First-principles data

HSE06 predicts that V substituting for Cr in Y2CrFe in R3m (1 in 7) has an energy of substitution of -1.1 eV.

r²SCAN+rVV10 gives a (1 0 0)-oriented surface of nickel gallium antimonide (Ni5Ga2Sb) in I4/mmm (film thickness 9.3 Å) a surface energy of 1.8 J m⁻².

r2SCAN gives Nb replacing Al in 2H delafossite silver aluminate (substitution level 1/8) an a-axis length of 2.910 Å, a c-axis length of 12.58 Å, an average nearest-neighbor distance at the 6-coordinate dopant site of 2.073 Å and a change in cell volume per atom of 4.765 %.

BEEF-vdW predicts that a neutral O interstitial in BaMnS2O8 in P321 (36-atom host supercell, chemical potentials taken from the elemental phases) (remark: doubtful: it includes the strain energy of another functional's geometry) has a formation energy E_f of 2.2 eV.

HSE06 predicts that a (1 0 0)-oriented surface of LaRhSn2 intermetallic in Cmcm (film thickness 6.8 Å) has an average DOS within approximately ±0.2 eV of the Fermi level of 0.702 states/eV per atom.

r2SCAN gives Pd4NiPt4 intermetallic in I4/mmm (remark: doubtful) a cell volume per atom of 15 Å³/atom.

r2SCAN gives a neutral Sr-site vacancy (14-fold site) in Sr5Al6 intermetallic in P-6m2 (33 atoms/cell) an average nearest-neighbor outward relaxation at the defect site of -0.100 Å and a greatest distance moved by any host atom of 0.592 Å.

MS-B86bl predicts that Mg replacing Na in sodium hexafluorostannate in P-31m (substitution level 1/6) has a theoretical largest energy gap near the Fermi level of 5.097 eV and a theoretical HOMO-LUMO gap of 0.000 eV.

LDA gives As replacing Bi in tetragonal scheelite bismuth vanadate (substitution level 1/4) a theoretical largest energy gap near the Fermi level of 2.294 eV and a theoretical HOMO-LUMO gap of 2.294 eV.

PBEsol gives a (11-20)-oriented surface of strontium niobium oxide (SrNbO3) in R-3c (film thickness 5.7 Å) an average DOS within approximately ±0.2 eV of the Fermi level of 0.522 states/eV per atom.

rev-vdW-DF2 gives ordered Al0.5Ga1.5Te5 in Cm (remark: doubtful) a reciprocal of the direction-averaged inverse hole effective mass of 0.306 m₀.

HSE06 predicts that a (0 1 0)-oriented surface of Sr2Bi2O2Te3 in C2/m (film thickness 4.2 Å) has a valence band maximum below the vacuum level of 5.3 eV.